Simulation summary

Crystal & Symmetry & Theory & Computed electronic band gap [eV] \\
\hline
CBrN & Imm2 & HSE03 & 6.08 \\